Task: estimate the HSE result for Pt2FePd [Imm2] (remark: doubtful: it includes the strain energy of another functional's geometry).
Answer: ΔE_f -0.3 eV/atom